{"compound": "WSi₂ film grown by thermal ALD from successive WO₂Cl₂, SiH₄ and H₂ exposures, in that order, on Si-terminated tetragonal-phase WSi₂(112)", "system": "doses: 10 Pa for 2 s then 100 Pa for 10 s then 100 Pa for 10 s, with 5 s purges", "method": "a mean-field microkinetic model on RPBE//rev-vdW-DF2 (worse than guessing on published processes)", "remark": "this model missed its lab check; some by-products' volatility is assumed; saturation is unsure, as dense layers rebuild the surface; no growth of WSi2, with solid SiO2 favoured; that may be false, as this functional puts deposition too far uphill; not yet steady", "net Si GPC at 100 °C [atoms/nm²]": 0.00, "net W GPC at 100 °C [atoms/nm²]": 0.0090, "net Si GPC at 300 °C [atoms/nm²]": 0.029, "net W GPC at 300 °C [atoms/nm²]": 0.00, "net Si GPC at 400 °C [atoms/nm²]": 0.075, "net W GPC at 400 °C [atoms/nm²]": 0.038}